Compound & Case & Theory & max. Si restoring force [eV/Å] & Height of the Si atom above its initial position when the force peaks [Å] & Outgoing angle θ$_{out}$ measured from the normal as the Si gets clear of the surface [degrees] & Lateral translational energy of Si upon detachment from the surface [eV] & Lattice kinetic energy as the departing Si atom clears the slab [eV] & Maximum slab-atom displacement d$_{max}$ as the Si clears the surface [Å] \\
\hline
α-cristobalite SiO2(101) with 4.9 single silanols per nm², then modified (OH replaced by Cl: 1.2 per nm²) & recoil ejection of Si from the surface, kick along the outward normal to the Si atom, which has 4 Si-O bonds to the surface and lies 2.77 Å below the highest atom, 1.63 nm² cell at 0 K, one trajectory after a recoil of 30.48 eV & r²SCAN molecular dynamics & 11.23 & 0.54 & 23 & 0.41 & 4.43 & 2.09 \\